Simulation summary

When a neutral Ti-on-Ru antisite in Ti$_{3}$RuPd$_{4}$ [P4/mmm] (32-atom supercell) is calculated with r²SCAN, the mean radial displacement of the defect's first coordination shell (positive outward) is 0.004 Å and the maximum host-atom displacement Δr$_{max}$ is 0.128 Å.
When a substitutional P impurity at the C site (4-fold site) in SnSi$_{7}$C$_{2}$Ge$_{6}$ [Cm] (1 out of 6) is calculated with MACE-MPA-0 (machine-learned potential), the substitutional energy is -1.8 eV.
When Rb$_{2}$TeBr$_{3}$ClI$_{2}$ [Cm] is calculated with PET-MAD-S 1.6 (machine-learned potential), the polycrystalline transverse sound velocity is 1.049 km s⁻¹ and the θ$_{D}$ from elastic constants is 103.9 K.
We ran GGA-PBEsol on a substitutional Hf impurity at the Zr site in Zr$_{2}$PdAl [P4/mmm] (1 out of 16) and found that its substitutional energy is 0.1 eV.
We ran PBEsol+DMFT on the (100) surface of arsenopyrite-type RhP2 [P21/c] (5.3 Å film) and found that its maximum PM-phase persistent d-shell moment is 0.052 μ_B, its largest unscreened (instantaneous) d-shell local moment is 1.202 μ_B and its ratio of the quasiparticle effective mass to the band mass is 1.035.
We ran LDA on bcc Fe and found that its N(E) within ~0.4 eV of E$_{F}$ is 1.034 states/eV per atom, its spin polarization near E$_{F}$ is 29.29 % and its max. atomic spin moment m$_{s}$ is 1.990 μ_B. In experiments on it, the ordered moment is 2.175 μB (α, for Fe, 300 K, spin moment).
We ran MACE-MPA-0 (machine-learned potential) on a neutral Sn-on-Pt antisite (site 2 of 5) in Pt$_{12}$GaSn$_{3}$ [P4/mmm] (pure-element reservoirs, 32-atom supercell) and found that its E$_{f}$ is 1.7 eV.
We ran r²SCAN on a (110) film of TiW2Mn (about 9 Å thick, with Zr for the outermost Ti) and found that its total magnetic moment per atom is 0.4 Bohr magnetons per atom.
We ran GGA-PBEsol on a substitutional C impurity at the P site (site 2 of 2) in InGa$_{2}$PAs$_{2}$ [P3m1] (1 out of 8) and found that its substitutional energy is 2.9 eV.
We ran HSE on the (010) surface of LiCNS [Pnma] (7.3 Å thin film) (remark: doubtful: the cells may differ in a second way, such as a distortion that only some of them made, so their differences needn't come from the stated change) and found that its ionization potential (IP) is 7.1 eV.
When the (11-20) surface of Hf2NiCu3Ga2 [P3m1] (10.3 Å film) is calculated with r2SCAN+rVV10, the N(E) within ~0.2 eV of E$_{F}$ is 0.567 states/eV per atom.
When clinopyroxene LiFeSi$_{2}$O$_{6}$ [C2/c] is calculated with PBEsol+DMFT (remark: not the ground state), the maximum PM-phase persistent d-shell moment is 4.728 μ_B and the largest unscreened (instantaneous) d-shell local moment is 4.753 μ_B.